First-principles data

PtSb2Sr2 (C2/m) by r2SCAN+rVV10 => Sr-4d N(EF) per eV per Sr atom 0.38, Pt-5d N(EF) per eV per Pt atom 0.25, Sb-5s N(EF) per eV per Sb atom 0.030, Sb-5p N(EF) per eV per Sb atom 0.64
AsCuO5Sn (C2/c) by r²SCAN => Cu-3d N(EF) per eV per Cu atom 0.70, Sn-5s N(EF) per eV per Sn atom 0.004, Sn-5p N(EF) per eV per Sn atom 0.003, As-4s N(EF) per eV per As atom 0.002, As-4p N(EF) per eV per As atom 0.003, O-2p N(EF) per eV per O atom 0.022
Co3Ni2Pd2 (C2/m) by r²SCAN => Co-3d N(EF) per eV per Co atom 0.75, Ni-3d N(EF) per eV per Ni atom 0.87, Pd-4d N(EF) per eV per Pd atom 0.44
Ga5IrU (P4/mmm) by r²SCAN => U-6d N(EF) per eV per U atom 0.11, U-5f N(EF) per eV per U atom 0.68, Ir-5d N(EF) per eV per Ir atom 0.099, Ga-4s N(EF) per eV per Ga atom 0.009, Ga-4p N(EF) per eV per Ga atom 0.063
Sc6Pd5Sb (Cmmm) by r²SCAN => Sc-3d N(EF) per eV per Sc atom 0.53, Pd-4d N(EF) per eV per Pd atom 0.15, Sb-5s N(EF) per eV per Sb atom 0.018, Sb-5p N(EF) per eV per Sb atom 0.11
TaVCo (Amm2) by r²SCAN => Ta-5d N(EF) per eV per Ta atom 0.68, V-3d N(EF) per eV per V atom 0.89, Co-3d N(EF) per eV per Co atom 0.79
IrMg2Rh (Cm) by r²SCAN => Rh-4d N(EF) per eV per Rh atom 0.26, Ir-5d N(EF) per eV per Ir atom 0.27
PdRhTe3 (Cmc21) by r²SCAN => Pd-4d N(EF) per eV per Pd atom 0.58, Rh-4d N(EF) per eV per Rh atom 0.73, Te-5s N(EF) per eV per Te atom 0.079, Te-5p N(EF) per eV per Te atom 0.50
KTlAsSe3 (Pmmn) by r2SCAN+rVV10 => Tl-6s N(EF) per eV per Tl atom 0.024, Tl-6p N(EF) per eV per Tl atom 0.016, As-4s N(EF) per eV per As atom 0.053, As-4p N(EF) per eV per As atom 0.076, Se-4p N(EF) per eV per Se atom 0.088
Au5Si (P1) by r²SCAN => Au-5d N(EF) per eV per Au atom 0.070, Si-3p N(EF) per eV per Si atom 0.29
CrEuH5 (Pnma) by r²SCAN => Eu-5d N(EF) per eV per Eu atom 0.049, Eu-4f N(EF) per eV per Eu atom 0.46, Cr-3d N(EF) per eV per Cr atom 0.16, H-1s N(EF) per eV per H atom 0.007
Ag2BaLa2Sn2 (R-3m) by r²SCAN => Ba-5d N(EF) per eV per Ba atom 0.16, La-5d N(EF) per eV per La atom 0.13, La-4f N(EF) per eV per La atom 0.029, Ag-4d N(EF) per eV per Ag atom 0.010, Sn-5s N(EF) per eV per Sn atom 0.002, Sn-5p N(EF) per eV per Sn atom 0.046